Calculated properties

r2SCAN gives tetragonal YB2C (P42/mbc) a bulk modulus B_0 of 184 GPa.
r2SCAN predicts that tetragonal Sr8Ag (I4/mmm) has a bulk modulus B_0 of 12 GPa.
r2SCAN predicts that trigonal ScTiRuO6 (P-31c) has a bulk modulus B_0 of 187 GPa.
r2SCAN gives tetragonal Hf2Nb2Rh (I4/mmm) a bulk modulus B_0 of 163 GPa.
r2SCAN predicts that cubic Ba2TiRuO6 (Fm-3m) has a bulk modulus B_0 of 184 GPa.
r2SCAN gives cubic NdRuSn3 (Pm-3n) a bulk modulus B_0 of 98 GPa.
r2SCAN+rVV10 predicts that tetragonal La5BiS4 (I4/mmm) has a bulk modulus B_0 of 75 GPa.
r2SCAN+rVV10 predicts that Bi6GeSe10 (R-3m) has a bulk modulus B_0 of 36 GPa.
r2SCAN predicts that Sc2Ir3ZnSi4 (P-4m2) has a bulk modulus B_0 of 170 GPa.
r2SCAN gives tetragonal ordered Mg2.5Zn0.5Pd2 (P4/mmm) a bulk modulus B_0 of 91 GPa.
r2SCAN predicts that Sr3AgPtO6 (R-3c) has a bulk modulus B_0 of 111 GPa.
r2SCAN predicts that monoclinic Rh(Se2O5)(SeO4) (Cc) has a bulk modulus B_0 of 54 GPa.
r2SCAN gives orthorhombic Mg2NiCuGa4 (Amm2) a bulk modulus B_0 of 91 GPa.
r2SCAN gives tetragonal ScZr12Zn3 (P4/mmm) a bulk modulus B_0 of 92 GPa.
r2SCAN+rVV10 predicts that monoclinic C2H6O6P2Pu (P21/c) has a bulk modulus B_0 of 20 GPa.
r2SCAN predicts that Ca2InSnN (P4/mmm) has a bulk modulus B_0 of 65 GPa.